DFT results

r2SCAN+rVV10 gives the reaction O-H* + VOCl3 → O-VCl3(OH)* (addition across a double bond) on α-cristobalite SiO$_{2}$(101) terminated by 4.9 non-geminal single silanol groups per nm² (in-plane supercell area 1.63 nm²) a zero-point vibrational energy (ZPVE) correction to the barrier height, measured from the adsorbed state of -0.06 eV, a ΔE$_{ZPE}$ of the TS with respect to the separated reactants of -0.04 eV, a ZPE correction to the adsorption energy of the unreacted adsorbed state of 0.02 eV and a zero-point energy correction to the reaction energy from the separated reactants to the product of -0.01 eV.
r2SCAN+rVV10 predicts that the reaction GeH3SiH3(g) + H* → SiH3* + GeH4(g) (exchange with a surface group; the molecule's Si atom gives one of its own H atoms to the leaving group, and takes the surface's) at a surface Ge atom on Ge(001)-2x1:H (in-plane supercell area 2.56 nm²) has a zero-point vibrational energy (ZPVE) correction to the barrier height, measured from the adsorbed state of -0.10 eV, a ΔE$_{ZPE}$ of the TS with respect to the separated reactants of -0.07 eV, a ZPE correction to the adsorption energy of the unreacted adsorbed state of 0.03 eV and a ΔE$_{ZPE}$ of the overall reaction, from separated reactants to separated products of -0.01 eV.